rigid-ion Morse (force field) predicts that cubic BaTiO3 (applied [001]–[110] shear of +5.4%) has an energy difference ΔE with respect to the unstrained lattice of 15.25 meV per atom and a shearing stress (τ) of 7.061 GPa.
LDA predicts that PdSe2O5 [C2/c] (-3% biaxial strain in (010), no Poisson relaxation) has an energy difference ΔE with respect to the unstrained lattice of 9.223 meV per atom and an average in-plane stress (σxx + σyy)/2 (tensile > 0) of -4.436 GPa.